1. rhombohedral Ca₂AuO₂Br (R-3m, no. 166), Au_Br⁰, 24-atom host supercell, chemical potentials taken from the elemental phases: PET-OMat-S (machine-learned potential) energy of formation 3.07 eV
2. rhombohedral La₆RuPt₂Pd (R3, no. 146), V_Pt⁰ (next to 6 La and 1 Ru), 30-atom host supercell, chemical potentials taken from the elemental phases: r²SCAN+SOC (remark: doubtful: it includes the strain energy of another functional's geometry) energy of formation 2.42 eV
3. Au2BrI (Cmme), neutral I interstitial, 32-atom cell, from the pure elements: rev-vdW-DF2 (remark: doubtful: it includes the strain energy of another functional's geometry) energy of formation 1.18 eV
4. trigonal NbTi₂C₃ (P-3m1, no. 164), V_C⁰ (next to 3 Nb and 3 Ti), 24-atom host supercell, chemical potentials taken from the elemental phases: r²SCAN energy of formation 0.97 eV
5. trigonal Cd₇ZnS₅Se₃ (P3m1, no. 156), Cdᵢ⁰, 48-atom host supercell, chemical potentials taken from the elemental phases: r²SCAN energy of formation 2.14 eV
6. monoclinic InAl₂N₃ (Cc, no. 9), V_N⁰ (site 2 of 3), 36-atom host supercell, chemical potentials taken from the elemental phases: r²SCAN+D4 energy of formation 4.74 eV
7. tetragonal ordered In₀.₆Al₀.₄Sb (I-4m2, no. 119), V_Sb⁰ (next to 2 Al and 2 In), 30-atom host supercell, chemical potentials taken from the elemental phases: GGA-PBEsol energy of formation 2.59 eV
8. hexagonal Zr₆MnSn₂ (P-62m, no. 189), Mn_Sn⁰, 27-atom host supercell, chemical potentials taken from the elemental phases: DFT-LDA (remark: doubtful: it includes the strain energy of another functional's geometry) energy of formation 3.27 eV
9. monoclinic TiNb₃Co₇Cu (Cm, no. 8), V_Nb⁰ (next to 9 Co, 3 Cu, 3 Nb and 1 Ti), 36-atom host supercell, chemical potentials taken from the elemental phases: PET-OMat-S (machine-learned potential) energy of formation 2.35 eV
10. tetragonal CaLaBi₆ (P4/mmm, no. 123), V_Bi⁰ (next to 8 Bi and 4 La), 32-atom host supercell, chemical potentials taken from the elemental phases: SevenNet-0 (machine-learned potential) energy of formation 0.23 eV
11. tetragonal Cr₅MnSi₂ (P-4m2, no. 115), V_Cr⁰ (site 1 of 2), 32-atom host supercell, chemical potentials taken from the elemental phases: r²SCAN+rVV10 (remark: doubtful) energy of formation 1.37 eV
12. monoclinic Zr₅N₅O₂ (C2/m, no. 12), V_Zr⁰ (next to 4 N and 2 O), 36-atom host supercell, chemical potentials taken from the elemental phases: r²SCAN energy of formation 7.12 eV
13. rhombohedral Y₃HfNi₈ (R3m, no. 160), V_Y⁰ (next to 3 Hf, 12 Ni and 1 Y), 36-atom host supercell, chemical potentials taken from the elemental phases: r²SCAN energy of formation 0.37 eV
14. tetragonal Mn₃Pt₁₂Sn (P4/mmm, no. 123), V_Pt⁰ (site 3 of 5), 32-atom host supercell, chemical potentials taken from the elemental phases: r²SCAN (remark: doubtful: it includes the strain energy of another functional's geometry) energy of formation 1.63 eV
15. monoclinic ordered AlAs₀.₈Sb₀.₂ (Cm, no. 8), V_As⁰ (site 4 of 4), 50-atom host supercell, chemical potentials taken from the elemental phases: r²SCAN+D4 (remark: doubtful: it includes the strain energy of another functional's geometry) energy of formation 4.55 eV
16. monoclinic K₂TeBr₄I₂ (C2/m, no. 12), V_K⁰, 36-atom host supercell, chemical potentials taken from the elemental phases: r²SCAN energy of formation 4.55 eV
17. Sr2YRh4Sb3 (P-4m2), neutral Rh vacancy (site 3 of 3), 30-atom cell, from the pure elements: r²SCAN+SOC (remark: doubtful: it includes the strain energy of another functional's geometry) energy of formation 0.91 eV
18. monoclinic GaAl₄B₃P₈ (Cm, no. 8), Gaᵢ⁰, 32-atom host supercell, chemical potentials taken from the elemental phases: DFT-LDA (remark: doubtful: it includes the strain energy of another functional's geometry) energy of formation 2.56 eV
19. Sc2Zn2O5 (P-3m1), neutral O vacancy (next to 3 Sc and 3 Zn), 36-atom cell, from the pure elements: HSE (remark: doubtful: it includes the strain energy of another functional's geometry) energy of formation 5.26 eV
20. TiNbWAl9 (Cm), neutral Al vacancy (next to 8 Al, 3 Ti and 1 W), 36-atom cell, from the pure elements: TM (remark: doubtful: it includes the strain energy of another functional's geometry) energy of formation 2.49 eV
21. tetragonal LaSnSe (I4/mmm, no. 139), V_Se⁰, 30-atom host supercell, chemical potentials taken from the elemental phases: HSE (remark: doubtful: it includes the strain energy of another functional's geometry) energy of formation 3.17 eV
22. hexagonal CaLaPt₂Ni₆B₂ (P6/mmm, no. 191), B_Pt⁰, 36-atom host supercell, chemical potentials taken from the elemental phases: GGA-PBEsol energy of formation 2.18 eV
23. beta-cristobalite silica (I-42d, no. 122), V_Si⁰, 24-site supercell, μ_O at the O-rich limit: DFT-LDA energy of formation 7.95 eV
24. tetragonal WPd₅Cu₄ (P4/mmm, no. 123), W_Cu⁰ (site 1 of 2), 40-atom host supercell, chemical potentials taken from the elemental phases: GGA-PBEsol energy of formation 0.62 eV
25. monoclinic Ni₇Sn₈ (P2/m, no. 10), Ni_Sn⁰ (next to 7 Ni), 30-site supercell, μ_Ni at the Ni-rich limit: BEEF-vdW (remark: doubtful: it includes the strain energy of another functional's geometry) energy of formation 0.72 eV
26. orthorhombic Ca₂Pt₂Ge (Fdd2, no. 43), V_Ge⁰, 30-atom host supercell, chemical potentials taken from the elemental phases: GGA-PBEsol energy of formation 2.34 eV
27. rhombohedral Y₈ZnTe₄Se₃ (R-3m, no. 166), Te_Y⁰ (next to 3 Se and 3 Te), 32-atom host supercell, chemical potentials taken from the elemental phases: TM (remark: doubtful: it includes the strain energy of another functional's geometry) energy of formation 2.14 eV
28. tetragonal ZrTa₂Ir₉ (P4/mmm, no. 123), Hᵢ⁰, 24-atom host supercell, chemical potentials taken from the elemental phases: GGA-PBEsol energy of formation 0.15 eV
29. Nb4Ir3Rh (Pmmm), neutral Ir vacancy (next to 4 Ir and 8 Nb), 32-atom cell, from the pure elements: GGA-PBEsol energy of formation 3.35 eV
30. orthorhombic ordered Sn₀.₁₂₅Ge₀.₆₂₅Si₀.₂₅ (Pmm2, no. 25), V_Sn⁰, 32-atom host supercell, chemical potentials taken from the elemental phases: r²SCAN energy of formation 2.95 eV
31. tetragonal TaAu₂Cu (P4/mmm, no. 123), Au_Ta⁰, 32-atom host supercell, chemical potentials taken from the elemental phases: MACE-MPA-0 (machine-learned potential) energy of formation 0.87 eV
32. orthorhombic In₂Ga₃BAs₆ (Pmm2, no. 25), V_In⁰ (site 1 of 2), 24-atom host supercell, chemical potentials taken from the elemental phases: BEEF-vdW (remark: doubtful: it includes the strain energy of another functional's geometry) energy of formation 1.39 eV